With PBEsol+DMFT, we obtain for Pt2CoAl4 [P4/mmm] a maximum long-time d-shell magnetic moment in the paramagnetic phase of 0.698 μ_B, a largest instantaneous d-shell magnetic moment of 1.444 μ_B and a quasiparticle mass enhancement 1/Z of 1.936.

Calculations on TaTiNb₄Ge₄ [No. 83] with PBEsol+DMFT yield a maximum long-time d-shell magnetic moment in the paramagnetic phase of 0.145 μ_B, a largest instantaneous d-shell magnetic moment of 1.721 μ_B and a quasiparticle mass enhancement 1/Z of 1.103.

With PBEsol+DMFT, we obtain for MnMoCo₆Ga₄ [No. 139] a maximum long-time d-shell magnetic moment in the paramagnetic phase of 3.305 μ_B and a largest instantaneous d-shell magnetic moment of 3.521 μ_B.

With PBEsol+DMFT, we obtain for Ti2Co4GeAl [P4/mmm] a maximum long-time d-shell magnetic moment in the paramagnetic phase of 0.351 μ_B, a largest instantaneous d-shell magnetic moment of 1.596 μ_B and a quasiparticle mass enhancement 1/Z of 1.609.

With PBEsol+DMFT, we obtain for Ru₃PtNi₂ [No. 51] a maximum long-time d-shell magnetic moment in the paramagnetic phase of 0.260 μ_B, a largest instantaneous d-shell magnetic moment of 1.598 μ_B and a quasiparticle mass enhancement 1/Z of 1.357.

With PBEsol+DMFT, we obtain for MnCoPtAl [No. 216] a maximum long-time d-shell magnetic moment in the paramagnetic phase of 3.644 μ_B and a largest instantaneous d-shell magnetic moment of 3.785 μ_B.

With PBEsol+DMFT, we obtain for Cr5Ge3C [P63/mcm] (-1.2% uniaxial strain along [0001]) a maximum long-time d-shell magnetic moment in the paramagnetic phase of 0.588 μ_B, a largest instantaneous d-shell magnetic moment of 2.016 μ_B and a quasiparticle mass enhancement 1/Z of 1.555.

With PBEsol+DMFT, we obtain for Ni2Fe [P2/m] (+5.4% shear strain between [010] and [001]) a maximum long-time d-shell magnetic moment in the paramagnetic phase of 2.210 μ_B and a largest instantaneous d-shell magnetic moment of 2.568 μ_B.

With PBEsol+DMFT, we obtain for Ba₃FeTa₂O₉ [No. 164] (biaxial ε∥ = -1.5%, (0001) plane) a maximum long-time d-shell magnetic moment in the paramagnetic phase of 3.829 μ_B and a largest instantaneous d-shell magnetic moment of 3.856 μ_B.

With PBEsol+DMFT, we obtain for Rh2ZnPtBi8 [I4/mmm] a maximum long-time d-shell magnetic moment in the paramagnetic phase of 0.038 μ_B, a largest instantaneous d-shell magnetic moment of 1.124 μ_B and a quasiparticle mass enhancement 1/Z of 1.030.

Calculations on MnIrCoGe [No. 216] with PBEsol+DMFT yield a maximum long-time d-shell magnetic moment in the paramagnetic phase of 3.595 μ_B and a largest instantaneous d-shell magnetic moment of 3.747 μ_B.

Calculations on ordered Hf₀.₅Ti₀.₅SeTe [No. 12] with PBEsol+DMFT yield a maximum long-time d-shell magnetic moment in the paramagnetic phase of 0.101 μ_B, a largest instantaneous d-shell magnetic moment of 1.519 μ_B and a quasiparticle mass enhancement 1/Z of 1.097.

Calculations on ScNbP2 [P4/mmm] with PBEsol+DMFT yield a maximum long-time d-shell magnetic moment in the paramagnetic phase of 0.177 μ_B, a largest instantaneous d-shell magnetic moment of 1.750 μ_B and a quasiparticle mass enhancement 1/Z of 1.103.

Calculations on MnNi₅Cu₂ [No. 139] (P = 4 GPa) with PBEsol+DMFT yield a maximum long-time d-shell magnetic moment in the paramagnetic phase of 3.216 μ_B and a largest instantaneous d-shell magnetic moment of 3.449 μ_B.

With PBEsol+DMFT, we obtain for cubic PbVO₃ a maximum long-time d-shell magnetic moment in the paramagnetic phase of 0.421 μ_B, a largest instantaneous d-shell magnetic moment of 1.586 μ_B and a quasiparticle mass enhancement 1/Z of 1.636.